DFT results

| formula | space group | system | method | remark | result |
|---|---|---|---|---|---|
| tetragonal YNi4Sn6 | #121 | - | PET-OMat-S (machine-learned potential) | - | frequency of the lowest Γ-point optical mode (negative values denote imaginary frequencies) 47.61 cm-1 |
| tetragonal Hf2Ti2BiSb | #107 | - | r2SCAN+D3(BJ)-ATM+SOC | - | mean density of states in a window of roughly ±0.4 eV centred on E_F 0.637 states/eV per atom |
| monoclinic Mg11YCu | #12 | neutral Y_Cu, supercell size: 52 atoms | MS-PBEl | - | mean density of states in a window of roughly ±0.4 eV centred on E_F 0.469 states/eV per atom |
| In2NP | P3m1 | S substituting for N (site 1 of 3), 1 in 9 | GGA-PBEsol | doubtful | substitutional energy -1.83 eV |
| Ta4Mo | R-3m | (0001) surface, 14.1 Å film | MS0 | - | computed energy band gap 0.00 eV |
| orthorhombic Ba2MgP2 | #36 | (100) surface, t_film = 4.4 Å | r2SCAN+SOC | doubtful: it includes the strain energy of another functional's geometry | surface energy σ 0.61 J m⁻² |
| Fr4K2I5Cl | P-3m1 | - | PET-MAD-S 1.6 (machine-learned potential) | - | Hill shear modulus 4.67 GPa; aggregate Young's modulus Y (VRH) 12.13 GPa; C11 14.76 GPa; C12 6.05 GPa; C13 8.11 GPa; C33 16.08 GPa |
| orthorhombic Rh8Ni6SnGe | #65 | - | GGA-PBEsol | doubtful | magnetic moment 0.17 μB per atom |
| tetragonal AgInGeO4 | #82 | neutral O_i, supercell size: 28 atoms | r²SCAN | doubtful: the moment doesn't fit the electron count, so bands are partly filled on this k-mesh | total spin moment m_s of the cell 0.661 μ_B; largest single-site spin moment (m_max) 0.165 μ_B |
| monoclinic In4Ga3BP8 | #3 | neutral V_In (site 2 of 4), supercell size: 32 atoms | DD-r2SCANH | doubtful | total spin moment m_s of the cell 1 μ_B |
| orthorhombic ZnCdSe2 | #31 | - | r²SCAN | - | cell volume per atom 26.2 Å3/atom |
| TbAl2 | Fd-3m | - | r2SCAN-L | - | mean density of states in a window of roughly ±0.4 eV centred on E_F 1.687 states/eV per atom; spin polarisation near the Fermi level -69.89 %; largest single-site spin moment (m_max) 5.739 μ_B |